DFT results

- tetragonal CoPtNiAl3 (space group P4/mmm, No. 123), Au-on-Pt substitution, 1 in 8: DFT (r2SCAN) (remark: doubtful: the cells may differ in a second way, such as a distortion that only some of them made, so their differences needn't come from the stated change) density of states within about 0.4 eV of the Fermi level 0.390 states/eV per atom
- trigonal MgAgCl3(10-10) surface (space group P-31m, No. 162), 22.7 Å film: DFT (LDA) (remark: doubtful: it includes the strain energy of another functional's geometry) surface energy 0.46 J/m²
- trigonal HfSn2Pt2S10 (space group P3m1, No. 156), Sb-on-Sn substitution (site 1 of 2), 1 in 6: r2SCAN+rVV10+SOC substitution energy 1.28 eV
- rhombohedral Mg3Ag2Al7 (space group R-3m, No. 166), Ge-on-Al substitution (7-fold site), 1 in 28: hybrid DFT (HSE06) (remark: doubtful) density of states within about 0.4 eV of the Fermi level 0.279 states/eV per atom